We ran r2SCAN on Sc2Fe5SnB2 (P4/mbm) and found that its density of states at the Fermi level with spin-orbit coupling is 0.65 per eV per atom.